DFT results

orthorhombic gallium vanadate [Cmcm] | DFT-r2SCAN | density 4.434 g/cm³ | mean distance to the nearest neighbour 1.752 Å | lattice constant a 5.586 Å | lattice constant b 8.202 Å | lattice constant c 6.036 Å | mean distance from the Ga site to its 6 nearest neighbours 1.989 Å
Al2ScPd2 [C2/m] | PET-MAD-S 1.6 (machine-learned potential) | volume 16.8 Å³/atom
tetragonal Cu₂InAlSe₄ [I4̄] | DFT (LDA) (remark: without LO-TO splitting) | highest zone-center phonon 345 cm-1
Al3NPSb [P3m1], on the lattice of Ga3NPSb | HISS | calculated band gap 0.00 eV
monoclinic Sb₂Se₂ICl [C2/m] | rVV10 | calculated band gap 0.40 eV
trigonal PtPd₂ [P3̄m1] | DFT-r2SCAN | resistivity times mean free path, ρλ (in the basal plane) 4.648 10⁻¹⁶ Ω m² | resistivity times mean free path, ρλ (along c) 5.407 10⁻¹⁶ Ω m²
orthorhombic ScInO₃ [Pnma] | DFT-HSE06 | volume 11.9 Å³/atom
Ca2Li3Ga [Cm], on the lattice of Ca2Au3Ga | DFT-r2SCAN | resistivity at 300 K 93.5 μΩ cm
tetragonal Ga₄Al₂Sb₃As₃ [P4̄m2] | DFT-r2SCAN | hole mass (harmonic mean over directions) 0.118 m_e
orthorhombic AuAgIn₃Sn [Pmm2], external pressure of 4.5 GPa | r2SCAN+SOC | density of states within about 0.2 eV of the Fermi level 0.336 states/eV per atom
LiSnP [P63mc], on the lattice of LiZnP | DFT-r2SCAN | calculated band gap 0.00 eV
monoclinic MoWO₄Cl₄ [Pm] | r2SCAN+rVV10 (remark: doubtful) | electron effective mass 1.15 m_e